{"formula": "La2NiAg", "sg": "P4/mmm", "xc": "r²SCAN", "unsigned quadrupole coupling constant (QCC) of Ni [MHz]": 1.91, "frequency of the uppermost Ni NQR line [MHz]": 0.955, "Ag-site Vzz [×10²¹ V/m²]": -0.53, "asymmetry parameter of the electric field gradient at Ag": 0.00}
{"formula": "MgWO3(TeO3)", "sg": "R3", "xc": "r2SCAN+rVV10", "in-plane (ab) hole effective mass [mₑ]": 4.5, "hole effective mass along the c axis [mₑ]": 2.6}
{"formula": "Fr₂HgF₆", "sg": "Fm-3m", "xc": "r²SCAN", "net spin moment [μB/atom]": 0.0}
{"formula": "CaIn₂Te₄", "sg": "I422", "xc": "r2SCAN+rVV10", "bulk-to-shear modulus ratio": 2.67, "vl [km/s]": 2.83, "shear wave velocity [km/s]": 1.41, "vm [km/s]": 1.59, "Debye characteristic temperature [K]": 146, "theoretical minimum κL [W m-1 K-1]": 0.30}
{"formula": "ordered MgTe₀.₂Se₀.₈", "sg": "P3m1", "xc": "r2SCAN+rVV10", "modulus of elasticity in shear [GPa]": 15.7, "elastic modulus (E) [GPa]": 42.4, "Poisson coefficient": 0.35, "ρ [g/cm³]": 3.42, "bulk modulus −V(∂P/∂V) [GPa]": 47.5, "universal anisotropy index A^U": 0.10}
{"formula": "BaAgZn₂", "sg": "R3m", "xc": "r²SCAN", "Im ε_inter at ħω = 0.5 eV": 56, "Im ε_inter at ħω = 0.75 eV": 38, "Im ε_inter at ħω = 1 eV": 17, "Im ε_inter at ħω = 1.25 eV": 18, "Im ε_inter at ħω = 1.5 eV": 18, "Im ε_inter at ħω = 2 eV": 7.7}
{"formula": "La₃IrS₂", "sg": "I4/mmm", "xc": "r2SCAN+rVV10", "ΔEf [eV atom⁻¹]": -1.9}
{"formula": "RbBaPaS₄", "sg": "I4mm", "xc": "r²SCAN", "r2SCAN gap without SOC [eV]": 1.74}
{"formula": "CsRuTeO6", "sg": "Imma", "xc": "r²SCAN", "mean atomic volume [Å³ per atom]": 15}
{"formula": "RbMnBr₄", "sg": "C2/c", "xc": "r2SCAN+U+rVV10", "ΔEf [eV atom⁻¹]": -1.3}
{"formula": "Ra₃MgTaNbO₉", "sg": "P3m1", "xc": "r²SCAN", "mean Bader effective charge QB of Ra [e]": 1.62, "mean Bader effective charge QB of Mg [e]": 1.77, "mean Bader effective charge QB of Ta [e]": 2.94, "mean Bader effective charge QB of Nb [e]": 2.79, "mean Bader effective charge QB of O [e]": -1.37}
{"formula": "C₉H₁₂N₄S₂", "sg": "Fdd2", "xc": "r2SCAN+rVV10", "occupation n_2p per C atom": 2.7, "mean energy of the filled carbon 2p states measured from the valence band edge [eV]": -6.36, "occupation n_1s per H atom": 0.6, "mean energy of the filled hydrogen 1s states measured from the valence band edge [eV]": -6.82, "occupation n_2p per N atom": 3.1, "mean energy of the filled nitrogen 2p states measured from the valence band edge [eV]": -6.81}